First-principles data

crystal & case & theory & remark & r(Rh···O) of the scissile bond in the transition structure [angstrom] & TS imaginary mode frequency with a frozen slab (absolute value) [cm-1] & transition-state net Bader charge of the adsorbate [e] & zero-point energy correction to the forward activation energy [eV] \\
\hline
reaction Rh(acac)(cod)* → Rh(cod)* + acac* on Rh(211) & acac: acetylacetonate, cod: 1,5-cyclooctadiene & rev-vdW-DF2 & DFT didn't follow the whole path & 2.17 & 39 & -0.13 & -0.03 \\